- AgIn2 [Fm-3m], neutral interstitial N atom, 24-atom cell: DFT-r2SCAN near-Fermi-level density of states (DOS, window half-width ≈ 0.4 eV) 0.357 states/eV per atom
- In2LaPd3 [P63/mmc], neutral In vacancy, 36-atom cell: vdW-DF-C09 near-Fermi-level density of states (DOS, window half-width ≈ 0.4 eV) 0.551 states/eV per atom
- AgAu3 [Cmmm]: DFT-r2SCAN (remark: doubtful) near-Fermi-level density of states (DOS, window half-width ≈ 0.4 eV) 0.254 states/eV per atom
- ordered TiTa2.5Nb0.5 [I4/mmm], neutral Ta-on-Ti antisite defect, 32-atom cell: DFT-PBEsol near-Fermi-level density of states (DOS, window half-width ≈ 0.4 eV) 1.453 states/eV per atom
- AsAu2Ba2Sn [P-6m2], neutral As vacancy, 24-atom cell: WC (remark: doubtful) near-Fermi-level density of states (DOS, window half-width ≈ 0.4 eV) 0.410 states/eV per atom
- AlGa3Ni3Pd [R3], neutral Pd-on-Al antisite defect, 32-atom cell: WC near-Fermi-level density of states (DOS, window half-width ≈ 0.4 eV) 0.456 states/eV per atom
- Bi2BrO4Pr [P4/mmm]: DFT-PBEsol near-Fermi-level density of states (DOS, window half-width ≈ 0.4 eV) 0.741 states/eV per atom, spin polarization near EF 96.20 %, largest local spin magnetic moment μ_spin 1.746 μ_B
- MgNZr3 [Pmmm], neutral Zr vacancy (site 2 of 2), 30-atom cell: DFT-PBEsol near-Fermi-level density of states (DOS, window half-width ≈ 0.4 eV) 0.692 states/eV per atom